Computed values

amorphous HfO2 film between (0001)-oriented ruthenium electrodes, Ru atom (bonded to 1 O at 2.42 Å and 9 Ru at 2.56 to 2.84 Å; in the electrode's outer plane) in a stack; PBEsol ΔSCF on r²SCAN geometries (remark: atoms' shifts narrowly missed their lab check; one small model of the interface; the stack has a lower, rebuilt form); Ru 3d binding-energy shift from gaseous RuO4 (Fermi-level reference for the solid, vacuum-level reference for the gas) -14.93 eV; shift in Ru 3d binding energy from its average over the electrode's interior ruthenium atoms -0.35 eV; initial-state shift ΔEB of the Ru 3d level relative to its mean in the interior of the electrode -0.23 eV; core-hole screening contribution to the Ru 3d binding energy shift from the average line position inside the electrode -0.12 eV